Simulation summary

We ran transition-state theory on optB88-vdW//r²SCAN+rVV10 (no better than guessing on published processes) on the initial uptake of MoOCl4 with no inhibitor on bare Mo(110) versus 4H-SiC(0001), with one OH on each top Si atom (precursor at 10 Pa) (remark: r2SCAN+rVV10 missed its lab check on sticking probabilities; first steps on ideal surfaces, not a film's selectivity; this approach missed its lab check on selectivity; uptake on Mo(110) may be too high; uptake on hydroxylated SiC may be too high) and found that its log₁₀ of the uptake selectivity ratio, Mo(110) over hydroxylated SiC, at 250 °C is 10.0, its log₁₀ of the uptake selectivity ratio, Mo(110) over hydroxylated SiC, at 400 °C is 9.0 and its log₁₀ of the uptake selectivity ratio, Mo(110) over hydroxylated SiC, at 550 °C is 8.3.